Simulation summary

| compound | system | theory | remark | log10 of the net rate per site in s⁻¹ at 150 °C, ignoring competing reactions | log10 of the net rate per site in s⁻¹ at 250 °C, ignoring competing reactions | log10 of the net rate per site in s⁻¹ at 350 °C, ignoring competing reactions | log10 of the net rate per site in s⁻¹ at 450 °C, ignoring competing reactions |
|---|---|---|---|---|---|---|---|
| amorphous HfO₂ with 6.7 OH/nm² | reaction OH* + toluidine → C7H8N* + H2O (toluidine = p-toluidine), 1.19 nm² cell, gas at 10 Pa | transition-state theory on rev-vdW-DF2//r2SCAN+rVV10 | this method missed its lab check on sticking probabilities; one patch of a glass that a learned potential made | -4.5 | -3.1 | -2.2 | -1.6 |